Q: What does PBE give for HfTi4N5 (R-3m) (+1.5% uniaxial strain parallel to [11-20])?
A: The a is 3.062 Å, the length of lattice vector c is 37.07 Å, the density ρ is 7.219 g cm⁻³, the mean nearest-neighbour distance is 2.143 Å, the minimum first-shell distance around N is 2.128 Å and the longest center-to-vertex distance in the N coordination polyhedron is 2.225 Å.

Q: What does PBE+D3(BJ) give for WMoS2Te2 (P3m1) (ε_biax = -1.5% in the (0001) plane)?
A: The a is 3.270 Å, the length of lattice vector c is 13.03 Å, the density ρ is 8.242 g cm⁻³, the mean nearest-neighbour distance is 2.510 Å, the minimum first-shell distance around Mo is 2.408 Å and the longest center-to-vertex distance in the Mo coordination polyhedron is 2.702 Å.

Q: What does PBEsol give for CaCdC2O6 (R-3)?
A: The a is 4.973 Å, the length of lattice vector c is 16.50 Å, the density ρ is 3.843 g cm⁻³ and the mean nearest-neighbour distance is 1.497 Å.

Q: What does PBEsol give for InGa2N3 (P3m1) (-1.2% uniaxial strain parallel to [1-100])?
A: The a is 3.265 Å, the length of lattice vector c is 8.145 Å, the density ρ is 6.491 g cm⁻³, the mean nearest-neighbour distance is 1.965 Å, the minimum first-shell distance around N is 1.915 Å and the longest center-to-vertex distance in the N coordination polyhedron is 2.164 Å.

Q: What does PBE give for Sm4Co2Cd3P6 (Cmcm)?
A: The a is 4.000 Å, the b-axis lattice constant is 20.30 Å and the length of lattice vector c is 15.16 Å.

Q: What does PBEsol give for FeCuB8 (C2/m)?
A: The a is 6.941 Å, the b-axis lattice constant is 3.012 Å, the length of lattice vector c is 7.401 Å, the density ρ is 4.438 g cm⁻³, the mean nearest-neighbour distance is 1.756 Å and the β angle of the conventional unit cell is 95.28 °.

Q: What does PBEsol give for AgO (P4_2/mmc) (ε_biax = +1.6% in the (001) plane)?
A: The a is 3.278 Å, the length of lattice vector c is 5.388 Å, the density ρ is 7.104 g cm⁻³, the mean nearest-neighbour distance is 2.122 Å, the minimum first-shell distance around O is 2.122 Å and the longest center-to-vertex distance in the O coordination polyhedron is 2.122 Å.
Experimentally, unstrained AgO (P21/c) has a density of 7.483 g/cm³ (298 K).

Q: What does PBE+U give for Sr3Cr2MnO9 (P63/mmc)?
A: The a is 5.510 Å and the length of lattice vector c is 13.66 Å.

Task: estimate the PBEsol result for Na3ScAs2 (Cmmm).
Answer: a 8.539 Å, b-axis lattice constant 11.27 Å, length of lattice vector c 3.637 Å, density ρ 2.502 g cm⁻³, mean nearest-neighbour distance 2.764 Å and minimum first-shell distance around Na 2.825 Å

Q: What does PBEsol give for a free-standing 2D crystal of Hf2Zr2Se4Te3S (-1% uniaxial strain along the shortest lattice vector)?
A: The a is 7.436 Å, the b-axis lattice constant is 13.06 Å, the mean nearest-neighbour distance is 2.662 Å, the thickness excluding van der Waals radii is 3.453 Å, the minimum first-shell distance around Hf is 2.511 Å and the longest center-to-vertex distance in the Hf coordination polyhedron is 2.886 Å.

Task: estimate the PBEsol result for AuScSn2O6 (Pmm2) (P = 2.5 GPa).
Answer: a 3.963 Å, b-axis lattice constant 8.372 Å, length of lattice vector c 3.961 Å, density ρ 7.269 g cm⁻³, mean nearest-neighbour distance 2.027 Å and minimum first-shell distance around Au 2.091 Å

Q: What does PBEsol give for Li3Fe3TeO8 (R-3m) (-0.8% uniaxial strain along [0001])?
A: The a is 6.048 Å, the length of lattice vector c is 14.54 Å, the density ρ is 4.800 g cm⁻³, the mean nearest-neighbour distance is 2.023 Å, the minimum first-shell distance around Li is 2.138 Å and the longest center-to-vertex distance in the Li coordination polyhedron is 2.207 Å.

Task: estimate the PBE result for ScPb2SbO6 (Fm-3m) (-1% biaxial strain in the (111) plane) (remark: doubtful: the cells may differ in a second way, such as a distortion that only some of them made, so their differences needn't come from the stated change).
Answer: a 8.181 Å, density ρ 8.219 g cm⁻³, mean nearest-neighbour distance 2.150 Å, minimum first-shell distance around Sb 2.000 Å, longest center-to-vertex distance in the Sb coordination polyhedron 2.000 Å and (111) out-of-plane strain 1.585 %
In experiments on unstrained ScPb2SbO6 (double perovskite, Fm-3m), a = 8.105 Å.

Q: What does PBEsol give for VNiCu (Imm2)?
A: The a is 2.503 Å, the b-axis lattice constant is 3.625 Å, the length of lattice vector c is 7.519 Å, the density ρ is 8.429 g cm⁻³, the mean nearest-neighbour distance is 2.484 Å and the minimum first-shell distance around Ni is 2.503 Å.

Q: What does PBEsol give for Zn5S2Se2Te (I-4m2) (+1% uniaxial strain parallel to [001])?
A: The a is 3.969 Å, the length of lattice vector c is 28.14 Å, the density ρ is 5.068 g cm⁻³, the mean nearest-neighbour distance is 2.413 Å, the minimum first-shell distance around Se is 2.442 Å and the longest center-to-vertex distance in the Se coordination polyhedron is 2.444 Å.

Q: What does PBEsol give for HfWTi2O8 (C222) (ε_biax = +1% in the (001) plane)?
A: The a is 5.574 Å, the b-axis lattice constant is 9.839 Å, the length of lattice vector c is 5.448 Å, the density ρ is 6.515 g cm⁻³, the mean nearest-neighbour distance is 1.964 Å and the minimum first-shell distance around Ti is 1.954 Å.